compound & method & remark & E$_{ad}$ from the free atom, after surface incorporation or rearrangement [eV] \\
\hline
single Mo adatom on Ta(110) with Mg in a quarter of its top layer & r2SCAN+rVV10 & this method missed its lab check on metal adatoms; the added element's arrangement is assumed; one such structure, met by chance & -6.695 \\
single Ru adatom at a close-packed step of fcc Co(100) & RPBE & the same calculation in r2SCAN+rVV10 missed its lab check on metal adatoms; one such structure, met by chance & -5.040 \\
a single Ru adatom on W(110) with Au in a quarter of its top layer & r2SCAN+rVV10 & this method missed its lab check on metal adatoms; the added element's arrangement is assumed; one such structure, met by chance & -7.677 \\
isolated Ru adatom at the A step of stepped Pt(111) (square microfacet) & PBEsol & the same calculation in r2SCAN+rVV10 missed its lab check on metal adatoms; one such structure, met by chance & -6.681 \\
W/GaN(10$\bar{1}$0) (single adatom, bare surface) & r2SCAN+rVV10 & this method missed its lab check on metal adatoms; a lower site may have been missed; functionals disagree on its spin; one such structure, met by chance & -4.755 \\
isolated Mo adatom on one Pd layer pseudomorphic with Cu(111) & r2SCAN+rVV10 & this method missed its lab check on metal adatoms; a lower site may have been missed; functionals disagree on its spin; the added element's arrangement is assumed; one such structure, met by chance & -4.712 \\
Ir/Ir(111), single adatom at a B-type step with alternating Ir and Sb edge atoms & r2SCAN+rVV10 & this method missed its lab check on metal adatoms; the added element's arrangement is assumed; one such structure, met by chance & -7.931 \\
a single Pt adatom on bare InP(110) & r2SCAN+rVV10 & this method missed its lab check on metal adatoms; one such structure, met by chance & -5.649 \\
single Mo adatom on monolayer MoS2 under 1.5% of biaxial tension & r2SCAN+rVV10 & this method missed its lab check on metal adatoms; one such structure, met by chance & -2.401 \\
isolated Ir adatom at the A step of stepped Rh(111) (square microfacet) & PBEsol & the same calculation in r2SCAN+rVV10 missed its lab check on metal adatoms; one such structure, met by chance & -7.883 \\